Within PBEsol, antipolar orthorhombic (Pbca) ZrO2 with Ge on 18.8% of the cation sites (stress-free, one quasi-random Zr26Ge6O64 cell) (remark: not checked against measurements; the monoclinic phase is strongly distorted) is found to have an energy relative to the monoclinic phase of 94.3 meV per formula unit.